Relaxed structures from a DFT study of H on N's site at the threading edge (a-type) dislocation in AlN (P63mc)

They can include metastable forms and reference structures, such as a clean host or a free molecule. Learned potentials proposed many of the starting structures, and made any amorphous part.

The defect in the dipole's cell (Al340HN339), relaxed in r2SCAN:
680
Lattice="26.4386 0 -0.0002 1.6211 26.9622 -0.0001 0 0 9.9566" pbc="T T T"
Al 24.242 21.624 0.049
N 8.99 9.051 1.82
N 22.177 0.126 1.903
N 18.907 0.16 1.901
N 25.492 0.25 1.9
N 2.378 0.426 1.898
N 15.578 0.36 1.897
N 5.692 0.599 1.898
N 12.259 0.567 1.898
N 8.975 0.668 1.899
N 20.562 2.8 1.896
N 23.795 2.814 1.898
N 0.635 2.929 1.898
N 17.321 2.884 1.898
N 3.953 3.102 1.899
N 14.016 3.07 1.898
N 7.312 3.306 1.901
N 10.66 3.295 1.901
N 19.008 5.506 1.894
N 22.182 5.467 1.893
N 25.368 5.51 1.895
N 2.158 5.639 1.899
N 15.806 5.626 1.898
N 12.521 5.847 1.906
N 5.457 5.857 1.906
N 8.987 6.243 1.933
N 20.662 8.181 1.885
N 23.722 8.175 1.885
N 17.623 8.278 1.885
N 26.775 8.265 1.885
N 3.339 8.452 1.881
N 14.636 8.457 1.881
N 6.216 8.741 1.856
N 11.763 8.738 1.857
N 22.197 10.879 1.878
N 25.181 10.929 1.878
N 19.222 10.958 1.879
N 1.69 11.107 1.879
N 16.283 11.135 1.879
N 4.595 11.359 1.873
N 13.382 11.368 1.872
N 7.492 11.607 1.857
N 10.488 11.609 1.857
N 20.736 13.624 1.872
N 23.677 13.586 1.868
N 17.82 13.817 1.878
N 26.597 13.762 1.876
N 3.064 14.011 1.878
N 14.91 14.035 1.876
N 5.993 14.221 1.871
N 11.983 14.23 1.87
N 8.989 14.296 1.868
N 22.23 16.268 1.865
N 25.085 16.399 1.88
N 19.349 16.48 1.871
N 1.536 16.669 1.877
N 16.439 16.711 1.876
N 4.481 16.864 1.877
N 13.491 16.884 1.875
N 7.478 16.967 1.876
N 10.495 16.974 1.875
N 21.024 19.097 1.877
N 26.292 19.292 1.888
N 18.071 19.371 1.87
N 2.875 19.499 1.88
N 15.075 19.537 1.879
N 5.915 19.618 1.882
N 12.041 19.638 1.88
N 8.98 19.667 1.881
N 24.215 21.779 1.945
N 20.046 21.913 1.888
N 27.465 22.038 1.904
N 16.848 22.13 1.891
N 4.222 22.211 1.893
N 7.391 22.308 1.889
N 10.546 22.327 1.888
N 13.694 22.265 1.888
N 22.139 24.362 1.911
N 25.548 24.522 1.901
N 18.739 24.618 1.896
N 2.443 24.722 1.899
N 15.434 24.828 1.894
N 5.724 24.885 1.895
N 8.965 24.971 1.894
N 12.189 24.953 1.894
H 23.626 18.78 2.028
Al 25.891 21.078 2.449
Al 23.916 23.544 2.444
Al 22.178 1.938 2.475
Al 18.93 1.976 2.474
Al 25.456 2.045 2.476
Al 2.326 2.215 2.478
Al 15.633 2.158 2.475
Al 5.66 2.398 2.477
Al 12.304 2.37 2.476
Al 8.983 2.48 2.476
Al 20.586 4.601 2.478
Al 23.782 4.613 2.478
Al 0.57 4.719 2.48
Al 17.383 4.684 2.478
Al 3.846 4.886 2.482
Al 14.123 4.861 2.48
Al 7.208 5.094 2.501
Al 10.77 5.084 2.501
Al 19.11 7.302 2.481
Al 22.19 7.262 2.481
Al 25.278 7.304 2.482
Al 1.909 7.427 2.485
Al 16.059 7.421 2.483
Al 4.91 7.619 2.486
Al 13.069 7.613 2.485
Al 7.734 7.924 2.491
Al 10.244 7.92 2.491
Al 20.687 9.97 2.481
Al 23.704 9.962 2.481
Al 17.697 10.074 2.48
Al 26.708 10.056 2.482
Al 3.227 10.246 2.48
Al 14.752 10.257 2.478
Al 6.127 10.514 2.475
Al 11.853 10.514 2.474
Al 8.99 10.748 2.472
Al 19.225 12.742 2.478
Al 22.197 12.652 2.479
Al 25.184 12.706 2.48
Al 1.685 12.898 2.478
Al 16.297 12.934 2.477
Al 4.593 13.145 2.477
Al 13.387 13.156 2.475
Al 7.508 13.357 2.478
Al 10.471 13.359 2.477
Al 23.692 15.334 2.477
Al 20.725 15.388 2.472
Al 26.617 15.541 2.47
Al 17.822 15.611 2.476
Al 3.069 15.804 2.478
Al 14.911 15.829 2.475
Al 6.006 15.995 2.478
Al 11.97 16.004 2.477
Al 8.988 16.065 2.478
Al 22.28 17.959 2.527
Al 25.06 18.122 2.525
Al 19.427 18.261 2.46
Al 1.452 18.466 2.464
Al 16.514 18.507 2.471
Al 4.43 18.649 2.476
Al 7.459 18.748 2.476
Al 13.528 18.67 2.474
Al 10.502 18.755 2.476
Al 21.37 20.792 2.54
Al 18.35 21.148 2.468
Al 2.672 21.279 2.473
Al 15.226 21.322 2.472
Al 5.832 21.402 2.475
Al 12.101 21.425 2.473
Al 8.972 21.452 2.474
Al 20.361 23.7 2.464
Al 27.267 23.821 2.467
Al 17.027 23.916 2.469
Al 4.122 23.995 2.474
Al 7.362 24.097 2.474
Al 10.57 24.118 2.473
Al 13.779 24.056 2.471
Al 22.164 26.212 2.469
Al 25.483 26.319 2.466
Al 18.819 26.415 2.471
Al 2.374 26.508 2.475
Al 15.497 26.623 2.472
Al 5.688 26.676 2.475
Al 8.965 26.769 2.474
Al 12.217 26.752 2.473
N 7.703 7.834 4.343
N 10.276 7.83 4.343
N 8.991 10.718 4.329
N 19.388 18.224 4.333
N 18.927 1.999 4.388
N 22.179 1.966 4.388
N 25.461 2.081 4.386
N 2.329 2.247 4.387
N 15.63 2.185 4.387
N 5.666 2.427 4.391
N 12.299 2.396 4.391
N 8.983 2.503 4.391
N 20.587 4.615 4.382
N 23.782 4.631 4.382
N 0.568 4.742 4.383
N 17.385 4.699 4.384
N 3.842 4.91 4.388
N 14.127 4.881 4.387
N 7.225 5.128 4.395
N 10.753 5.117 4.394
N 19.115 7.301 4.374
N 22.19 7.264 4.374
N 25.274 7.307 4.374
N 1.896 7.423 4.371
N 16.073 7.411 4.371
N 4.878 7.596 4.364
N 13.1 7.587 4.364
N 20.685 9.961 4.369
N 23.705 9.957 4.369
N 26.713 10.045 4.369
N 17.692 10.058 4.368
N 3.233 10.228 4.367
N 14.746 10.235 4.367
N 6.132 10.485 4.355
N 11.849 10.484 4.355
N 22.196 12.643 4.364
N 19.211 12.722 4.363
N 25.194 12.695 4.365
N 1.701 12.879 4.366
N 16.281 12.909 4.366
N 4.609 13.122 4.363
N 13.372 13.133 4.363
N 7.517 13.335 4.352
N 10.463 13.338 4.352
N 23.695 15.328 4.351
N 20.71 15.367 4.35
N 26.629 15.528 4.354
N 17.803 15.581 4.364
N 3.084 15.78 4.368
N 14.896 15.807 4.365
N 6.016 15.978 4.363
N 11.96 15.988 4.362
N 8.988 16.051 4.361
N 22.26 17.966 4.377
N 25.03 18.167 4.396
N 1.469 18.44 4.355
N 16.498 18.488 4.365
N 4.44 18.636 4.369
N 7.463 18.741 4.369
N 10.501 18.748 4.368
N 13.521 18.658 4.368
N 21.462 20.765 4.368
N 18.375 21.139 4.376
N 25.947 21.058 4.37
N 2.676 21.275 4.382
N 15.236 21.321 4.377
N 5.831 21.407 4.379
N 12.105 21.427 4.376
N 8.973 21.457 4.377
N 20.37 23.711 4.386
N 23.914 23.658 4.379
N 17.034 23.93 4.384
N 27.267 23.855 4.391
N 4.122 24.016 4.386
N 7.364 24.113 4.383
N 10.573 24.131 4.381
N 13.783 24.069 4.382
N 22.159 26.245 4.395
N 18.817 26.443 4.387
N 25.49 26.378 4.385
N 2.378 26.545 4.388
N 15.495 26.648 4.386
N 5.692 26.704 4.387
N 8.968 26.791 4.386
N 12.217 26.773 4.386
Al 5.443 5.865 4.941
Al 12.533 5.853 4.94
Al 8.985 6.297 4.861
Al 8.991 8.992 4.942
Al 20.903 19.083 4.932
Al 20.084 21.913 4.939
Al 18.905 0.189 4.961
Al 22.182 0.158 4.963
Al 25.498 0.29 4.967
Al 15.578 0.387 4.962
Al 2.379 0.457 4.966
Al 5.693 0.622 4.963
Al 12.259 0.589 4.961
Al 8.975 0.686 4.961
Al 20.563 2.819 4.963
Al 23.798 2.837 4.964
Al 17.32 2.905 4.961
Al 0.636 2.957 4.964
Al 3.951 3.128 4.962
Al 14.016 3.094 4.96
Al 7.312 3.331 4.955
Al 10.66 3.32 4.954
Al 19.012 5.513 4.962
Al 22.183 5.475 4.964
Al 25.366 5.522 4.963
Al 15.815 5.633 4.957
Al 2.149 5.652 4.959
Al 20.662 8.175 4.967
Al 23.722 8.171 4.967
Al 17.625 8.267 4.966
Al 26.774 8.259 4.967
Al 3.334 8.437 4.967
Al 14.641 8.438 4.966
Al 6.221 8.705 4.957
Al 11.759 8.701 4.956
Al 19.213 10.938 4.969
Al 22.196 10.865 4.97
Al 25.189 10.915 4.97
Al 1.703 11.088 4.968
Al 16.271 11.112 4.966
Al 4.609 11.334 4.965
Al 13.368 11.342 4.963
Al 7.504 11.578 4.962
Al 10.476 11.579 4.961
Al 20.72 13.598 4.97
Al 23.684 13.567 4.975
Al 26.618 13.74 4.968
Al 17.8 13.788 4.966
Al 3.086 13.986 4.967
Al 14.891 14.01 4.965
Al 6.01 14.2 4.966
Al 11.968 14.208 4.964
Al 8.989 14.279 4.963
Al 22.209 16.208 4.978
Al 25.108 16.349 4.971
Al 19.322 16.449 4.965
Al 1.558 16.648 4.97
Al 16.419 16.687 4.964
Al 4.495 16.847 4.969
Al 13.478 16.867 4.966
Al 7.482 16.957 4.967
Al 10.49 16.962 4.966
Al 18.047 19.349 4.962
Al 26.381 19.304 4.977
Al 2.888 19.486 4.971
Al 15.067 19.526 4.966
Al 5.919 19.615 4.969
Al 12.037 19.633 4.967
Al 8.979 19.665 4.967
Al 24.437 21.994 5.031
Al 16.862 22.135 4.958
Al 27.482 22.07 4.975
Al 4.219 22.223 4.97
Al 7.39 22.317 4.967
Al 10.547 22.334 4.965
Al 13.699 22.272 4.964
Al 22.153 24.408 4.966
Al 18.747 24.644 4.963
Al 25.564 24.599 4.983
Al 2.443 24.754 4.97
Al 15.437 24.848 4.963
Al 5.723 24.906 4.967
Al 8.966 24.987 4.965
Al 12.19 24.968 4.963
Al 23.575 18.867 5.237
N 6.216 8.741 6.835
N 11.763 8.737 6.835
N 8.991 9.051 6.798
N 7.492 11.607 6.835
N 10.487 11.609 6.835
N 20.725 13.609 6.85
N 5.995 14.22 6.849
N 11.982 14.229 6.849
N 8.989 14.295 6.847
N 22.201 16.213 6.83
N 25.107 16.35 6.829
N 20.854 19.034 6.786
N 26.398 19.299 6.839
N 19.991 21.921 6.829
N 24.376 21.873 6.811
N 22.179 0.128 6.881
N 18.908 0.159 6.881
N 25.496 0.259 6.88
N 2.38 0.429 6.876
N 15.578 0.361 6.876
N 5.693 0.6 6.876
N 12.259 0.568 6.876
N 8.975 0.668 6.877
N 20.562 2.801 6.875
N 23.795 2.816 6.876
N 0.636 2.932 6.877
N 17.321 2.883 6.877
N 3.953 3.103 6.877
N 14.016 3.07 6.877
N 7.312 3.307 6.879
N 10.66 3.295 6.879
N 19.008 5.505 6.872
N 22.182 5.467 6.871
N 25.368 5.511 6.873
N 2.159 5.64 6.877
N 15.805 5.625 6.877
N 12.52 5.847 6.884
N 5.457 5.857 6.885
N 8.987 6.243 6.911
N 20.661 8.179 6.864
N 23.722 8.174 6.864
N 17.622 8.276 6.863
N 26.776 8.264 6.864
N 3.34 8.451 6.859
N 14.635 8.455 6.859
N 22.197 10.876 6.856
N 25.181 10.928 6.856
N 19.219 10.951 6.857
N 1.692 11.103 6.857
N 16.281 11.131 6.857
N 4.596 11.357 6.851
N 13.381 11.366 6.85
N 23.677 13.585 6.851
N 17.813 13.807 6.855
N 26.606 13.752 6.853
N 3.068 14.007 6.856
N 14.906 14.032 6.855
N 19.326 16.459 6.852
N 1.543 16.666 6.861
N 16.427 16.707 6.855
N 4.486 16.862 6.855
N 13.486 16.884 6.854
N 7.479 16.967 6.854
N 10.493 16.974 6.853
N 18.018 19.367 6.855
N 2.906 19.497 6.858
N 15.054 19.539 6.855
N 5.926 19.619 6.859
N 12.034 19.639 6.858
N 8.981 19.667 6.859
N 27.5 22.05 6.863
N 16.829 22.136 6.856
N 4.232 22.214 6.866
N 7.394 22.309 6.866
N 10.545 22.328 6.865
N 13.688 22.268 6.863
N 22.144 24.355 6.893
N 18.737 24.618 6.876
N 25.563 24.553 6.893
N 2.45 24.729 6.875
N 15.431 24.831 6.871
N 5.727 24.887 6.873
N 8.966 24.972 6.872
N 12.188 24.954 6.871
N 23.585 18.962 7.035
Al 25.143 18.097 7.447
Al 18.306 21.149 7.449
Al 15.214 21.324 7.447
Al 20.354 23.685 7.449
Al 17.022 23.917 7.446
Al 13.777 24.057 7.449
Al 18.819 26.415 7.45
Al 15.496 26.624 7.45
Al 22.177 1.939 7.455
Al 18.931 1.975 7.454
Al 25.458 2.05 7.458
Al 2.327 2.216 7.457
Al 15.633 2.158 7.454
Al 5.661 2.399 7.455
Al 12.303 2.371 7.454
Al 8.983 2.48 7.455
Al 20.586 4.601 7.456
Al 23.782 4.613 7.457
Al 0.571 4.721 7.459
Al 17.383 4.684 7.456
Al 3.846 4.886 7.461
Al 14.123 4.861 7.459
Al 7.209 5.094 7.479
Al 10.77 5.084 7.479
Al 19.109 7.302 7.46
Al 22.19 7.262 7.459
Al 25.278 7.304 7.461
Al 1.91 7.427 7.463
Al 16.058 7.419 7.461
Al 4.91 7.619 7.464
Al 13.068 7.612 7.463
Al 7.734 7.924 7.469
Al 10.244 7.92 7.469
Al 20.687 9.968 7.459
Al 23.704 9.962 7.46
Al 17.695 10.07 7.459
Al 26.709 10.056 7.46
Al 3.228 10.244 7.458
Al 14.75 10.255 7.457
Al 6.128 10.513 7.453
Al 11.852 10.513 7.452
Al 8.99 10.748 7.451
Al 19.218 12.732 7.458
Al 22.196 12.651 7.459
Al 25.185 12.705 7.459
Al 1.69 12.892 7.458
Al 16.292 12.928 7.455
Al 4.596 13.143 7.456
Al 13.384 13.155 7.454
Al 7.509 13.355 7.456
Al 10.47 13.358 7.456
Al 23.691 15.341 7.466
Al 20.706 15.366 7.466
Al 26.626 15.527 7.465
Al 17.804 15.595 7.455
Al 3.076 15.8 7.457
Al 14.902 15.826 7.454
Al 6.009 15.993 7.457
Al 11.967 16.003 7.456
Al 8.988 16.064 7.456
Al 22.155 17.926 7.459
Al 19.348 18.233 7.469
Al 1.493 18.466 7.471
Al 16.478 18.504 7.454
Al 4.448 18.647 7.458
Al 7.464 18.748 7.456
Al 13.515 18.669 7.454
Al 10.499 18.754 7.454
Al 21.167 20.688 7.499
Al 25.957 21.07 7.457
Al 2.691 21.279 7.454
Al 5.837 21.403 7.452
Al 12.097 21.426 7.45
Al 8.972 21.453 7.452
Al 23.934 23.538 7.477
Al 27.279 23.823 7.454
Al 4.125 23.997 7.452
Al 7.363 24.098 7.452
Al 10.57 24.119 7.451
Al 22.165 26.207 7.452
Al 25.488 26.332 7.466
Al 2.376 26.512 7.455
Al 5.689 26.677 7.453
Al 8.965 26.77 7.452
Al 12.217 26.753 7.451
Al 23.586 19.314 9.157
N 1.895 7.422 9.35
N 4.878 7.595 9.342
N 13.101 7.587 9.343
N 7.703 7.834 9.321
N 10.276 7.831 9.321
N 20.686 9.962 9.348
N 23.705 9.956 9.348
N 26.712 10.045 9.347
N 17.693 10.059 9.348
N 3.232 10.227 9.346
N 14.747 10.235 9.346
N 6.131 10.485 9.333
N 11.849 10.484 9.333
N 8.99 10.718 9.307
N 22.197 12.645 9.342
N 19.216 12.726 9.345
N 25.192 12.695 9.343
N 1.699 12.878 9.346
N 16.282 12.908 9.346
N 4.608 13.122 9.342
N 13.372 13.133 9.341
N 7.517 13.335 9.331
N 10.463 13.338 9.331
N 23.696 15.34 9.341
N 20.727 15.38 9.345
N 17.803 15.577 9.343
N 3.083 15.779 9.346
N 14.896 15.806 9.345
N 6.016 15.977 9.342
N 11.96 15.987 9.341
N 8.988 16.051 9.34
N 22.248 17.993 9.305
N 25.074 18.129 9.297
N 16.491 18.487 9.347
N 7.464 18.741 9.348
N 10.5 18.747 9.347
N 13.518 18.658 9.348
N 21.227 20.733 9.271
N 18.929 1.994 9.367
N 22.18 1.955 9.367
N 25.456 2.069 9.367
N 2.329 2.247 9.366
N 15.63 2.185 9.365
N 5.666 2.428 9.37
N 12.299 2.398 9.369
N 8.983 2.503 9.37
N 20.588 4.612 9.361
N 23.782 4.627 9.361
N 0.567 4.738 9.362
N 17.386 4.698 9.362
N 3.842 4.91 9.366
N 14.127 4.881 9.366
N 7.225 5.128 9.373
N 10.753 5.118 9.373
N 19.115 7.3 9.352
N 22.19 7.263 9.353
N 25.273 7.306 9.352
N 16.074 7.41 9.35
N 26.618 15.525 9.351
N 19.386 18.22 9.355
N 1.476 18.444 9.363
N 4.445 18.636 9.351
N 26.063 21.068 9.361
N 18.306 21.155 9.358
N 2.711 21.283 9.363
N 15.215 21.323 9.355
N 5.842 21.408 9.358
N 12.1 21.427 9.355
N 8.975 21.457 9.355
N 23.893 23.534 9.398
N 20.346 23.702 9.369
N 17.022 23.935 9.363
N 27.285 23.852 9.371
N 4.129 24.019 9.365
N 7.366 24.114 9.361
N 10.572 24.132 9.36
N 13.778 24.071 9.361
N 22.161 26.224 9.374
N 25.48 26.337 9.378
N 18.815 26.445 9.365
N 2.38 26.544 9.367
N 5.693 26.706 9.366
N 15.493 26.651 9.364
N 8.968 26.792 9.365
N 12.216 26.774 9.364
Al 8.985 6.297 9.839
Al 22.182 0.14 9.942
Al 18.908 0.179 9.938
Al 25.489 0.269 9.944
Al 15.577 0.388 9.94
Al 2.378 0.456 9.944
Al 5.693 0.623 9.942
Al 12.257 0.591 9.94
Al 8.975 0.687 9.94
Al 20.565 2.814 9.942
Al 23.797 2.831 9.942
Al 17.321 2.902 9.939
Al 0.633 2.951 9.942
Al 3.951 3.128 9.94
Al 14.016 3.094 9.938
Al 7.311 3.332 9.933
Al 10.659 3.321 9.932
Al 19.013 5.512 9.941
Al 22.183 5.474 9.942
Al 25.365 5.52 9.941
Al 2.148 5.65 9.937
Al 15.816 5.633 9.936
Al 5.442 5.865 9.92
Al 12.533 5.853 9.919
Al 20.663 8.175 9.945
Al 23.722 8.171 9.945
Al 17.626 8.267 9.945
Al 26.773 8.259 9.945
Al 3.334 8.436 9.945
Al 14.642 8.438 9.944
Al 6.221 8.705 9.935
Al 11.759 8.701 9.934
Al 8.99 8.992 9.92
Al 19.215 10.941 9.947
Al 22.197 10.868 9.948
Al 25.187 10.917 9.948
Al 1.702 11.088 9.947
Al 16.272 11.112 9.945
Al 4.609 11.334 9.943
Al 13.368 11.342 9.942
Al 7.504 11.578 9.94
Al 10.476 11.579 9.94
Al 20.729 13.609 9.949
Al 23.683 13.579 9.947
Al 26.613 13.744 9.947
Al 17.801 13.788 9.946
Al 3.084 13.987 9.945
Al 14.891 14.009 9.943
Al 6.009 14.2 9.944
Al 11.968 14.208 9.943
Al 8.989 14.279 9.942
Al 22.232 16.28 9.944
Al 19.325 16.446 9.945
Al 25.093 16.407 9.942
Al 1.552 16.65 9.943
Al 16.422 16.687 9.943
Al 4.493 16.848 9.947
Al 13.478 16.866 9.945
Al 7.482 16.956 9.945
Al 10.49 16.962 9.945
Al 26.329 19.296 9.949
Al 18.044 19.358 9.936
Al 2.889 19.495 9.949
Al 15.064 19.528 9.946
Al 5.921 19.616 9.948
Al 12.036 19.634 9.946
Al 8.98 19.665 9.946
Al 20.014 21.908 9.924
Al 16.829 22.144 9.945
Al 4.233 22.227 9.949
Al 7.394 22.319 9.946
Al 10.545 22.335 9.944
Al 13.689 22.274 9.944
Al 22.159 24.367 9.935
Al 25.532 24.509 9.944
Al 18.739 24.646 9.937
Al 2.443 24.753 9.946
Al 5.726 24.908 9.945
Al 15.432 24.853 9.941
Al 8.966 24.988 9.943
Al 12.188 24.97 9.942
Al 20.941 19.075 9.951
Al 27.502 22.065 9.954
